Calculated properties

| Formula | Space group | System | Theory | Remark | Defect level E(+1/0) − Ev, hydrostatic strain with ΔV/V₀ = -1.5% [eV] | Defect level E(+1/0) − Ev, hydrostatic strain with ΔV/V₀ = +1.5% [eV] | CTL (+1/0) referenced to the valence band edge, -2% in-plane biaxial strain on (001) [eV] | CTL (+1/0) referenced to the valence band edge, +2% in-plane biaxial strain on (001) [eV] | Fermi level above EV at which the stable charge state changes between +1 and 0, for the lowest-energy defect orientation at -1% strain under uniaxial stress along [100] [eV] | Fermi level above EV at which the stable charge state changes between +1 and 0, for the lowest-energy defect orientation at +1% strain under uniaxial stress along [100] [eV] |
|---|---|---|---|---|---|---|---|---|---|---|
| 4H-carborundum | - | defect pair of a F interstitial and S substituting for C, charge-state-specific ground-state geometry | hybrid DFT (HSE06) | not checked against measurements | 2.802 | 2.787 | 2.728 | 2.627 | 2.729 | 2.743 |
| wurtzite gallium mononitride | P63mc, No. 186 | Os substituting for Ga, charge-state-specific ground-state geometry | hybrid DFT (HSE06) | not checked against measurements | 2.883 | 2.876 | 2.850 | 2.728 | 2.804 | 2.819 |